Computed values

[r2SCAN+rVV10] Zn+Zr co-substituted Al0.75Sc0.25N in the zinc blende structure (cation site fractions: Zn 8.33%, Zr 8.33%), σ = 0, single SQS configuration, Al28Sc12Zr4Zn4N48: effective coordination number of Zr = 3.9, mean bond length of Zr = 2.059 Å, effective coordination number of N = 3.8, mean bond length of N = 1.960 Å